formula, space group, system, functional, result
Ag2Ba2O2S2Zn, I4/mmm, -, PBEsol, harmonic mean of the directional hole effective masses 0.738 m_e; G_VRH 39.74 GPa; E_VRH 101.7 GPa; C11 138.9 GPa; C12 75.51 GPa
Al3Ga3S6Se2Te, Cm, -, BLYP+D3(BJ), harmonic mean of the directional hole effective masses 0.790 m_e
Cl5H2In, P1, cell parameters taken from H2GaCl5, r2SCAN+D3(BJ), harmonic mean of the directional hole effective masses 1.540 m_e
Al6As8BSc, P3m1, -, MGGAC, harmonic mean of the directional hole effective masses 0.361 m_e